| compound | symmetry | functional | remark | direct absorption edge (α = 1 μm⁻¹) [eV] | calculated offset of the absorption onset above the band gap [eV] | direct absorption edge (α = 10 μm⁻¹) [eV] | α at 589 nm (direct transitions only) [per μm] | ideal PCE at 0.5 μm absorber thickness (direct transitions only) [%] |
|---|---|---|---|---|---|---|---|---|
| monoclinic SrCa2PbSe4 (strontium calcium lead selenide) | #10 | r2SCAN+rVV10 shifted to the HSE06 gap | - | 3.07 | 0.22 | 3.60 | 0.00 | 3.8 |
| monoclinic BYNO | #12 | r2SCAN shifted to the HSE06 gap | - | 4.82 | 0.23 | 5.00 | 0.00 | 0.0 |
| CsK2Ho(PO4)2 | P-3m1 | r2SCAN shifted to the HSE06 gap | 4f levels left out | 7.18 | 0.38 | 7.78 | 0.00 | 0.0 |
| monoclinic RbV3O8 (rubidium vanadium oxide) | #11 | r2SCAN shifted to the HSE06 gap | - | 3.61 | 0.15 | 3.66 | 0.00 | 0.8 |
| FrGdZnS3 | Cmcm | r2SCAN+rVV10 shifted to the HSE06 gap | - | 3.76 | 0.13 | 4.01 | 0.00 | 0.4 |
| Rb5VO4F2 | Amm2 | r2SCAN shifted to the HSE06 gap | - | 5.45 | 0.28 | 5.52 | 0.00 | 0.0 |
| NaSr2PuO6 | P21/c | r2SCAN shifted to the HSE06 gap | - | 3.62 | 0.20 | 3.74 | 0.00 | 0.8 |
| C30H26F8N4O2 | P-1 | r2SCAN+rVV10 shifted to the HSE06 gap | - | 4.19 | 0.02 | 4.19 | 0.00 | 0.0 |
| tetragonal potassium hexafluorotechnetate(IV) | #136 | r2SCAN shifted to the HSE06 gap | - | 7.30 | 2.79 | 7.67 | 0.00 | 0.0 |
| K2MgSn2S6 | C2/m | r2SCAN+rVV10 shifted to the HSE06 gap | - | 3.21 | 0.49 | 3.56 | 0.00 | 2.6 |
| orthorhombic AsGeS | #52 | r2SCAN+rVV10 shifted to the HSE06 gap | - | 2.78 | 0.19 | 2.90 | 0.00 | 6.8 |
| C2H10CeCl3O3 | P-1 | r2SCAN+rVV10 shifted to the HSE06 gap | - | 4.71 | 0.04 | 8.22 | 0.00 | 0.0 |